Computed values

Task: estimate the r²SCAN+rVV10//rev-vdW-DF2 result for RuF4* on Al/Ru-terminated RuAl(110) (remark: the same calculation in rev-vdW-DF2 missed its lab check on binding energies; the energy of spin polarization is rev-vdW-DF2's; some starts fell apart, so it may be short-lived; the slab's lower magnetic state isn't used).
Answer: ΔG of adsorption at 200 °C and a pressure of 10 Pa, harmonic adsorbate model -3.63 eV, ΔG of adsorption at 300 °C and a pressure of 10 Pa, harmonic adsorbate model -3.33 eV and ΔG of adsorption at 400 °C and a pressure of 10 Pa, harmonic adsorbate model -3.04 eV

Q: What does TASK on r²SCAN geometries give for 4H-SiC (space group P6₃mc) in which Tl replaces 2.78% of the C atoms (1.3×10²¹ cm⁻³) (periodic supercell, dopant charge state q = 0, h site next to 4 Si, undoped r2SCAN cell parameters, site point group 3m, SOC not included) (remark: not checked against measurements; another form is close in energy, and other methods may prefer it)?
A: The calculated band centre of the minority-spin Tl p impurity band in the band gap above the VBM is 1.82 eV, the calculated minority-spin Tl p gap-level bottom above the VBM is 1.28 eV, the calculated top of the minority-spin Tl p level in the gap above the valence band edge is 2.59 eV, the electron filling of the spin-minority Tl p-derived gap level is 74 % and the Tl projection of the minority-spin Tl p-like in-gap band is 32 %.

Task: estimate the HISS + transition-state theory with r²SCAN prefactors result for interstitial H in amorphous In2O3 (in cells of 150 atoms) (150-atom model no. 5) (remark: a learned potential made the glass; the activation energy is too high, to judge by measurements on In-Ga-Zn oxides).
Answer: log10 D (cm²/s) at 100 °C, q = +1 -16.9, log10 D (cm²/s) at 200 °C, q = +1 -13.4, log10 D (cm²/s) at 300 °C, q = +1 -11.1 and log10 D (cm²/s) at 400 °C, q = +1 -9.6

Q: What does optB88-vdW//rev-vdW-DF2 give for CH$_{3}$CNCH$_{2}$(ads) on the mixed Ni–Si termination of NiSi(010) (unit cell edges b < a < c) (remark: the same calculation in rev-vdW-DF2 missed its lab check)?
A: The formation energy w.r.t. CH$_{4}$(g) + NH$_{3}$(g) + H$_{2}$(g) is 2.29 eV.

Task: estimate the DFT (r2SCAN) result for an α-In2Se3-type monolayer of AlGaSeTe2 (Te-Al-Se-Ga-Te from the bottom) (relaxed from a polar start, fourfold metal below and sixfold above) (remark: not checked against measurements; the polar form is unstable; another form is lower than the polar one).
Answer: lattice constant 4.054 Å, vertical centre-to-centre distance between the highest and lowest atoms 6.52 Å, signed height of the middle anion over the average metal z 0.364 Å, out-of-plane polarization P_2D (positive upward) -8.01 pC/m and voltage of the top-side vacuum with respect to the bottom-side vacuum -0.904 V

Q: What does r²SCAN+rVV10 give for a cluster of 3 Co atoms on the bare monoclinic WO$_{3}$(001) surface (lowest-lying isomer found, unreacted with the support) (remark: this method missed its lab check; may include a change of the surface itself; an atom lies within the surface)?
A: The average adatom–adatom binding energy per atom of the cluster, isolated-adatom reference (positive = attractive) is -0.55 eV and the detachment energy of one atom to an isolated adatom is -0.68 eV.

Task: estimate the PBEsol on r²SCAN geometries result for vacancy-mediated migration of Na in dimolybdenum carbide (Mo$_{2}$C) [Pbcn, orthorhombic] (on the Mo site, paired with a V_Mo, axes a < c < b) (remark: not checked against measurements; activation energies built on it missed their lab check).
Answer: E$_{m}$ along [20$\bar{1}$] 3.58 eV, upper bound on the migration barrier for three-dimensional diffusion 3.59 eV and highest saddle-point energy for solute jumps, relative to the most stable solute–vacancy pair 3.45 eV

Q: What does RPBE//rev-vdW-DF2 give for the dissociation of adsorbed AlH$_{2}$(N(CH$_{3}$)$_{3}$) into adsorbed AlH$_{2}$ and adsorbed N(CH$_{3}$)$_{3}$ on Pt(111) (remark: this method puts whole depositions too far uphill; a pose with a barely broken bond is lower; a bond is so stretched that an adsorbate may be little more than its pieces)?
A: The ΔE$_{r}$ (each adsorbed species calculated separately) is -2.31 eV.

Task: estimate the transition-state theory on RPBE//r²SCAN+rVV10 result for the reaction AlMe2* → AlMe* + Me* (further dissociation; following AlMe3 → AlMe2* + Me*; the grafted Al is bonded to two Si of the surface) on bare p(2×2)-reconstructed Si(100) with tilted dimers (simulation cell of area 1.18 nm²) (remark: not checked against measurements).
Answer: decadic logarithm of the unimolecular rate constant in s⁻¹ for barrier crossing at 100 °C 4.4, decadic logarithm of the unimolecular rate constant in s⁻¹ for barrier crossing at 200 °C 6.2, decadic logarithm of the unimolecular rate constant in s⁻¹ for barrier crossing at 300 °C 7.4 and decadic logarithm of the unimolecular rate constant in s⁻¹ for barrier crossing at 400 °C 8.2

Task: estimate the RPBE//rev-vdW-DF2 result for the reaction cyclo[C(CH$_{2}$)CHCHCHCH]* → cyclo[C(CH)CHCHCHCH]* + H* on Si-terminated HfSi(210) (axes b < c < a).
Answer: forward barrier E$_{a}$,fwd, referenced to the adsorbed reactant 1.33 eV and TS energy vs. gas-phase reactant 0.12 eV

Q: What does DFT (PBEsol) give for the Pd vacancy on Si-terminated MnP-type PdSi(100) (ideal cut) (remark: the same calculation in r2SCAN missed its lab check on pure metals' adatoms; its lowest form is Si vacancy plus Si on Pd's site; another, rearranged cut of this plane is lower; this ideal face wouldn't be stable in equilibrium)?
A: The migration barrier parallel to [010] is 1.14 eV, the transition state energy E$_{TS}$ along [010] with the unreconstructed defect as the energy zero is 0.63 eV, the migration barrier across [010] is 1.28 eV, the saddle-point energy for migration across [010] relative to the path's lowest metastable state is 1.09 eV and the E$_{TS}$ − E(unreconstructed defect) for migration across [010] is 0.77 eV.

Q: What does r²SCAN+rVV10 give for the etch step (*NH)2(*O)SiF + H2O(g) → (*NH)2SiF(OH) + *OH (H2O breaking the Si-O back bond) on amorphous Si$_{2}$N$_{2}$O terminated with 1.7 NH$_{2}$, 3.4 OH and 3.4 NH groups per nm² (Si site with initial bond lengths Si–F 1.59 Å, Si–O 1.64 Å, Si–N 1.69 and 1.71 Å, 1.64 Å bond cleaved, 1.18 nm² cell) (remark: one patch of a glass that a learned potential made; one site of one small amorphous model; the surface is metastable, as it has a lower form)?
A: The ZPE correction to the activation energy from the adsorbed state is -0.13 eV, the ΔZPE (separated reactants → TS) is -0.01 eV and the zero-point energy term in the adsorption energy of the pre-reaction complex is 0.12 eV.

Q: What does DFT (r2SCAN) give for a Ga atom (bonded to 5 O; 3.53 Å from the defect) at interstitial H (charge +1; as a hydroxyl; nearest metals Ga at 2.5 Å, Ga at 2.5 Å, Ga at 2.7 Å, Ga at 2.9 Å and Ga at 3.1 Å) in amorphous Ga2O3 (remark: not checked against measurements; a learned potential made the glass; without the cell's charged background, about 0.2 eV higher per unit of positive charge; with the core hole its sign may differ)?
A: The initial-state Ga 1s binding energy relative to the average for gallium in the defect-free film is 0.33 eV and the initial-state chemical shift of the Ga 1s XPS binding energy from the same atom's defect-free value is 0.15 eV.

Task: estimate the HSE06 ΔSCF on r²SCAN+rVV10 geometries result for a C atom (in C12H14Hf; bonded to 3 C and Hf; C-C 1.41 to 1.49 Å, C-Hf 2.61 Å) of the adsorbed product of the step O-H* + O-Hf(MeCp)2(OMe)* → (O)2Hf(MeCp)2* + MeOH (earlier: Hf(MeCp)2Me(OMe) binds at O-H and loses Me as CH4) on hydroxyl-covered monoclinic HfO$_{2}$($\bar{1}$11) with OH densities of 2.3 nm⁻² (terminal) and 2.3 nm⁻² (bridging) (at a coverage of 0.76/nm²) (remark: not checked against measurements; the product may have lower forms).
Answer: core-level C 1s binding-energy shift (relative to C bonded to 3 C and Hf in gaseous Hf(MeCp)2Me(OMe)) 0.14 eV

Task: estimate the DFT (r2SCAN) result for an In atom (bonded to 6 O; 3.78 Å from the defect) at an O vacancy (charge 0; the missing O was bonded to 1 In and 2 Ga; nearest metals Ga at 1.7 Å, Ga at 2.0 Å, In at 2.4 Å, In at 2.9 Å and Ga at 3.7 Å) in amorphous In-Ga mixed oxide with a molar In-to-Ga ratio of 2:1 (remark: not checked against measurements; a learned potential made the glass; it may ionize in a larger cell; with the core hole its sign may differ).
Answer: initial-state In 1s binding energy relative to the average for indium in the defect-free film 0.64 eV and initial-state chemical shift of the In 1s XPS binding energy from the same atom's defect-free value 0.05 eV

Task: estimate the r²SCAN + T-matrix result for O in an interstitial position (O$_\text{i}$) in gallium arsenide (GaAs) (uncharged) (remark: not checked against measurements; rough, as an atom is too loosely held to be harmonic; its structure depends on the supercell's size).
Answer: lowest phonon resonance frequency (sharp or broad resonance) in the scattering phase shifts 0.68 THz

Q: What does G0W0@ωB97X-D3(BJ)//ωB97X-D3(BJ) give for gaseous AlCl2(NEt2) (name: dichloro(diethylamido)aluminium) (remark: not checked against measurements)?
A: The binding energy of occupied level 14 counted down from the HOMO, degenerate levels counted once is 15.1 eV, the binding energy of occupied level 15 counted down from the HOMO, degenerate levels counted once is 16.2 eV, the binding energy of occupied level 16 counted down from the HOMO, degenerate levels counted once is 17.0 eV, the binding energy of occupied level 17 counted down from the HOMO, degenerate levels counted once is 19.3 eV, the binding energy of occupied level 18 counted down from the HOMO, degenerate levels counted once is 21.0 eV and the binding energy of occupied level 19 counted down from the HOMO, degenerate levels counted once is 23.1 eV.

Q: What does DFT (r2SCAN) give for one impact of a neutral 5 eV Cl atom on structurally rearranged amorphous Si$_{3}$N$_{4}$ surface bearing NH$_{2}$ and NH groups (incident along the normal, aimed at a point 0.1 Å from the highest Si atom, on a line that passes 0.60 Å from H 0.7 Å above the top and 0.66 Å from N at the top, slab at 0 K, at the moment of the greatest force on the projectile) (remark: not checked against measurements; one trajectory, not a mean; a learned potential made the glass)?
A: The E$_{pot}$ relative to the resting slab plus the isolated projectile is 2.86 eV.

Q: What does PBEsol on HSE06 geometries give for a F–P defect pair (F$_\text{N}$–P$_\text{N}$) in gallium nitride (GaN) (charge +1, spin 1/2, about C1 symmetry, nucleus: F with 3 Ga at 1.99 to 2.29 Å, part of the defect, 2.53 Å from the atom with the most spin) (remark: this charge is never the stable one; in a test radical the isotropic part was over 25% off the all-electron value)?
A: The ¹⁹F isotropic hyperfine interaction A$_{iso}$ is 1058 MHz and the anisotropic hf coupling A$_{aniso}$ of ¹⁹F (A∥ = A$_{iso}$ + 2A_aniso) is 97.1 MHz.

Q: What does r²SCAN+rVV10 on rev-vdW-DF2 geometries give for an ordered monolayer of the alcohol C8H18O (R-OH → RO* + ½ H2, R = octyl) on bare TiN(100) (3.2 molecules per nm², 2 per cell) (remark: not checked against measurements)?
A: The average reaction energy per adsorbate (uncoated surface and gas as reference, negative = favourable) is -2.01 eV and the work function of the surface without the monolayer is 2.79 eV.

Task: estimate the PBEsol on r²SCAN geometries result for V migration by the vacancy mechanism in Ti2N [P42/mnm] (on Ti's site, paired with a vacancy of Ti) (remark: not checked against measurements).
Answer: E$_{b}$(solute–vacancy), with E$_{b}$ > 0 for attraction 0.13 eV

Task: estimate the optB88-vdW//rev-vdW-DF2 result for the splitting of surface-bound N$_{2}$H$_{4}$ into 2 surface-bound NH$_{2}$ fragments on the (321) face of molybdenum already carrying 3.0 (CH$_{3}$)$_{3}$CN per square nanometer (A = 1.67 nm²) (remark: the same calculation in rev-vdW-DF2 missed its lab check on clean surfaces' barriers; the layer has a lower arrangement that the search missed; the layer rearranges into a higher form than its reference, and a lower one may exist; the search may have missed a lower arrangement of the layer; the clean surface's cell may differ in width).
Answer: E$_{TS}$(covered) − E$_{TS}$(clean), both relative to the gas phase 0.26 eV

Q: What does HISS give for a near-interface N dangling bond with two Si back bonds for Si$_{3}$N$_{4}$ on polar-oriented Al$_{0.25}$Ga$_{0.75}$N (2.8 Å into the a-Si$_{3}$N$_{4}$ layer from interface 1 with the (0001) metal face of Al$_{0.25}$Ga$_{0.75}$N) (remark: one site in one model; the same calculation in HSE06 missed its lab check)?
A: The thermodynamic charge-state transition energy (+1/0) from the valence band top of Al$_{0.25}$Ga$_{0.75}$N is 1.02 eV and the thermodynamic charge-state transition energy (0/-1) from the valence band top of Al$_{0.25}$Ga$_{0.75}$N is 1.98 eV.

Q: What does LAK on r²SCAN geometries give for an O atom (bonded to 3 In and 1 Zn; 3.90 Å from the defect) at interstitial H (charge +1; as a hydroxyl; nearest metals In at 2.7 Å, In at 2.8 Å, Zn at 2.8 Å, In at 2.9 Å and In at 3.1 Å) in amorphous In-Zn oxide (In:Zn = 2:1) (remark: such values missed their lab check; a learned potential made the glass; the sign means little, as η is near 1)?
A: The C_Q (e²qQ/h) of ¹⁷O is -1.42 MHz.